Computed values

According to r2SCAN+rVV10, the ligand transfer F* + SOCl2 → Cl* + SOFCl, which hands Cl to a top Sc atom (originally bonded to 5 F) on ScF<sub>3</sub>(100), fivefold site (1.62 nm² cell) has a length of the newly formed Cl-Sc bond in the product of 2.66 angstrom.